* tetragonal CsH2Rb (#123): PBEsol+D3(BJ) hole effective mass mh* harmonically averaged over directions 0.383 mₑ, VRH shear modulus G 13.76 GPa, Young's modulus E in the Hill approximation 32.79 GPa, single-crystal elastic constant C11 56.85 GPa, single-crystal elastic constant C12 -2.11 GPa
* rhombohedral NOSc2 (#166): DFT-PBEsol density of states within about 0.2 eV of the Fermi energy 0.268 states/eV per atom, Fermi-surface average of vF 6.759 10⁵ m/s
* Zr2Ta3Cr (R-3m): DFT (r2SCAN) reflectivity R(λ = 589 nm) 58.45 %, real refractive index (589 nm) 3.815, optical constant k at λ = 589 nm 3.680, real refractive index (193 nm) 1.574, optical constant k at λ = 193 nm 2.586
* tetragonal BaBiCa (#129): mBEEF E_f -0.79 eV atom⁻¹